Computed values

| compound | space group | system | method | result |
|---|---|---|---|---|
| AsSBr | P2₁/c, No. 14 | - | HSE06+D3 | formation energy from the elements -0.30 eV/atom |
| Sc3RuBr4 | I4/m | - | r2SCAN+rVV10 | formation energy from the elements -1.45 eV/atom |
| WMoP₂N₂ | Pmc2₁, No. 26 | (010) surface plane | r²SCAN | VBM depth below vacuum 5.30 eV |
| NaTi₃Ru₂IrAlBi | I4̄m2, No. 119 | - | r²SCAN | magnetization M 0.00 μB per atom |
| Ag4Ru4O13 | F-43m | - | r²SCAN | magnetization M 0.19 μB per atom |
| Cd₂SiO₄ (cadmium orthosilicate) | R3̄, No. 148 | (31̄2̄1) surface plane | r2SCAN+rVV10 | surface energy σ 1.20 J/m2 |
| Ni₆GeAsP | P6̄2c, No. 190 | - | r²SCAN | magnetization M 0.00 μB per atom |
| CsMnSe₂ | C2/c, No. 15 | - | r2SCAN+rVV10 | bulk modulus B0 16 GPa |
| AlGe₂As | Pmm2, No. 25 | - | r2SCAN+rVV10 | formation energy from the elements -0.25 eV/atom |
| ScIr₂O₆ | P3̄1m, No. 162 | - | r²SCAN | bulk modulus B0 186 GPa |
| Zr₄O₆(OH)₄·H₂O | Cc, No. 9 | - | DD-r2SCANH with spin-orbit coupling | calculated bandgap 6.62 eV |
| AgCu₂O₄ | P2₁, No. 4 | - | r²SCAN | magnetization M 0.00 μB per atom |